Computed values

Within r2SCAN, Sn in place of Si at the interface of NiSi2(001) on Si(001) (0.84×10¹⁴ per cm²) (remark: an idealized interface; this method failed its lab check) is found to have an E_seg (from bulk Si) of -0.03 eV, a segregation energy from bulk NiSi2 of -0.83 eV and an n-type SBH modulation by the interfacial dopant, relative to the undoped contact of -0.02 eV.

Within r2SCAN+rVV10 with HSE06 band edges, diamond-structured C(111) with a Sn(100) overlayer is found to have an E_c − E_F at the interface of 3.87 eV.

the Ba2NF(10-14)/SiS2(010) interface was studied in r2SCAN+rVV10, where its work of interfacial separation equals 0.33 J/m^2, its shortest distance across the interface equals 3.44 Å and its interface dipole potential step ΔV equals -1.21 eV.

Within r2SCAN+rVV10, P42/mnm RuO2(101) on P63/mmc Ti2AlC(0001) is found to have a work of interfacial separation of 5.88 J/m^2, a shortest distance across the interface of 1.90 Å and a work function of RuO2 minus that of Ti2AlC of 0.49 eV.

Within r2SCAN+rVV10, the CuSe2(101)/CdZnTe2(001) [zincblende (100)] interface (remark: this method failed a lab check: work of separation) is found to have a work of interfacial separation of 0.48 J/m^2.

Within r2SCAN+rVV10, the VP(10-10)/hexagonal MoTe2(0001) interface (remark: this method failed a lab check: work of separation) is found to have a work of interfacial separation of 0.39 J/m^2.

Within r2SCAN+rVV10, the WN(10-10)/IrGe(001) interface is found to have a work of interfacial separation of 1.49 J/m^2, a shortest distance across the interface of 1.93 Å and a work function of WN minus that of IrGe of 0.50 eV.

Within r2SCAN with HSE06 band edges, largely disordered W3Y on an amorphous HfO2 substrate (remark: a learned potential made the glass; doubtful) is found to have an E_F − E_v at the interface of 4.333 eV.

P4/mmm NbRu(101) on Pna21 BeSiN2(010) was studied in r2SCAN+rVV10, where its shortest distance across the interface equals 2.01 Å and its interface dipole potential step ΔV equals -0.11 eV.

the SnTe(100)/CuInO2(01-12) interface was studied in r2SCAN+rVV10, where its work of interfacial separation equals 0.76 J/m^2, its shortest distance across the interface equals 2.30 Å and its interface dipole potential step ΔV equals -0.16 eV.

Within r2SCAN+rVV10, Nb2C(01−12) with a NiAl(110) overlayer is found to have a work of separation (WoS) of 3.10 J/m^2, a work of adhesion W_ad (at most 2γ_metal) of 3.10 J/m^2, an equilibrium contact angle of 57 deg and an interfacial distance of 1.87 Å.

Within r2SCAN+rVV10 with HSE06 band edges, the WO3(001)/Cu2HgGeS4(001) interface is found to have a hole barrier from WO3 into Cu2HgGeS4 of -2.22 eV and an electron barrier from Cu2HgGeS4 into WO3 of -1.64 eV.